We ran r2SCAN+rVV10 on a C atom (bonded to H and 2 C; C-C 1.36 to 1.42 Å; one of 2 alike) of intact adsorbed HfCp(NMe2)3 on pristine β-Si3N4(0001) (adsorbed at a surface density of 0.67 × 10¹⁴ per cm²) (remark: the surface is metastable, as it has a lower form; partly dissociated, with a bond stretched by over 18%; at best metastable, as a reacted form is lower) and found that its bond distance R(C–H) is 1.08 Å and its height above the topmost non-hydrogen atom of the adsorbate-free surface is 2.6 Å.

We ran r2SCAN+rVV10 on a C atom (bonded to H and 3 C; one of 3 alike) of intact adsorbed Al(iBu)3 on surface-hydroxylated (0001) α-Al2O3 (areal density of bridging OH = 15.3 nm⁻²) (adsorbed at a surface density of 0.73 × 10¹⁴ per cm²) and found that its bond distance R(C–H) is 1.10 Å, its shortest C–C bond length is 1.53 Å, its largest bonded C–C distance is 1.54 Å and its height above the topmost non-hydrogen atom of the adsorbate-free surface is 2.9 Å.

We ran r2SCAN+rVV10 on a C atom (in C9H21O3Ti; bonded to H, O and 2 C; one of 3 alike) of the adsorbed product of the step O-H* + Ti(OiPr)4 → O-Ti(OiPr)3* + iPrOH on hydroxylated m-ZrO2(001) slab with 7.5 bridge-bonded OH per nm² of surface (adsorbed at a surface density of 0.93 × 10¹⁴ per cm²) (remark: the product may have lower forms) and found that its bond distance R(C–H) is 1.10 Å, its bond distance R(C–O) is 1.41 Å, its bonded C–C distance is 1.52 Å and its height above the topmost non-hydrogen atom of the adsorbate-free surface is 2.8 Å.

When a C atom (in C3H9O4Si; bonded to 2 H, O and C) of the adsorbed product of the step O-SiHMe(OEt)* + O3 → O-SiMe(OEt)(OOOH)* (earlier: SiHMe(OEt)2 binds at O-H and loses OEt as EtOH) on OH-terminated α-cristobalite SiO2(101) bearing 4.9 single Si–OH groups per square nanometer (adsorbed at a surface density of 0.61 × 10¹⁴ per cm²) is calculated with r2SCAN+rVV10 (remark: the product may have lower forms), the bond distance R(C–H) is 1.09 Å, the bond distance R(C–O) is 1.45 Å, the bonded C–C distance is 1.51 Å and the height above the topmost non-hydrogen atom of the adsorbate-free surface is 2.4 Å.